Calculated properties

a shorted capacitor of polar (Pca21) HfO2 (001) between Mo(110) electrodes, 8 cation planes thick, bcc Mo strained to fit the film, abrupt single-domain model, polarization counted from cubic fluorite, with 1/2 O removed and 1/2 N added for each outermost cation at its top interface, polarized toward the top interface
functional: TASK on r²SCAN+rVV10 geometries
remark: the same calculation in HSE06 missed its lab check
electron Schottky barrier height with polarization pointing away from the interface: 2.27 eV
electron barrier Φe at the interface with positive bound polarization charge: 1.92 eV
hole SBH at the interface on the tail side of the polarization vector: 3.55 eV
p-type SBH (polarization into the interface): 3.91 eV

adsorbed CH3CH2OH on Ru(0001) with preadsorbed CO at 9.8 per nm², periodic surface cell of 1.02 square nanometres
functional: optB88-vdW//rev-vdW-DF2
remark: the same calculation in rev-vdW-DF2 missed its lab check on clean surfaces
adsorbate binding energy (negative = attractive): -1.18 eV
change in E_ads with respect to the pristine surface (positive = less strongly bound): -0.30 eV

a-Ga-Zn-O (cation ratio Ga:Zn = 1:1), O atom (bonded to 2 Ga and 1 Zn; 3.28 Å from the defect) (the higher in shift of 2 such) at an O vacancy (charge +2; the missing O was bonded to 2 Ga and 1 Zn; nearest metals Ga at 2.0 Å, Ga at 2.4 Å, Zn at 2.7 Å, Ga at 3.5 Å and Ga at 3.7 Å)
functional: r2SCAN
remark: not checked against measurements; a learned potential made the glass; without the cell's charged background, about 0.2 eV higher per unit of positive charge; with the core hole its sign may differ
O 1s BE shift (initial state only) vs. mean O BE of the defect-free film: 0.29 eV
ΔEB(O 1s, initial state) with respect to the same site in the defect-free cell: 0.11 eV

reaction Si2H6* → 2 SiH3* on Ni/Si-terminated NiSi(111) precovered with 1.9 Me-amd per nm², 1.54 nm² cell, Me-amd: N,N'-dimethylacetamidinate
functional: RPBE//rev-vdW-DF2
remark: an adsorbed state may be short-lived; the search may have missed a lower arrangement of the layer; the barrier may be far too high, as the top wasn't joined to the reactant; getting through the layer probably has a higher barrier; no saddle, as the path falls straight to the products; the reactant is unbound in this method, so this means little
E_max(proposed path) − E(adsorbed reactant): 0.27 eV

zinc-blende GaAs (space group F-43m), Te on As's site next to a vacancy of Ga, charge 0, spin 1, about C3v symmetry, nucleus: As with 4 Ga at 2.45 to 2.48 Å, 4.12 Å from the atom with the most spin, mean of 6 alike
functional: DD-PBE0 on HSE06 geometries
remark: the ground state is unsure; probably depends on the cell's size
arsenic-75 quadrupolar coupling constant CQ: 13.1 MHz
spin density integrated over the atom's Voronoi cell: 0.044 electrons

Ti diffusion in fcc Ir (bulk)
functional: PBEsol
remark: the same calculation in r2SCAN missed its lab check
activation enthalpy of diffusion, including any defect formation enthalpy: 4.80 eV

P-AlSe/SnS2 with GaSe-type AlSe above SnS2, AbC AbbA stacking, atomic planes listed from the bottom, A/B/C for anions, layers strained to share one in-plane unit cell
functional: LDA
remark: not checked against measurements
valence band maximum with respect to the top-surface vacuum level: -5.975 eV
CBM energy referenced to the top-surface vacuum level: -5.296 eV

amorphous In-Ga-Zn oxide (In:Ga:Zn = 5:1:3), O atom (of those within 4 Å) whose 1s level changes most at interstitial H (charge -1)
functional: r²SCAN ΔSCF
remark: not checked against measurements; a learned potential made the glass; without the cell's charged background, about 0.2 eV higher per unit of positive charge; some sites include a lasting rearrangement of the glass; most sites probably have a lower form
mean O 1s core-level binding-energy shift over the 3 sites bonded to 1 In, 1 Ga and 2 Zn (relative to the O mean in the defect-free film): 0.01 eV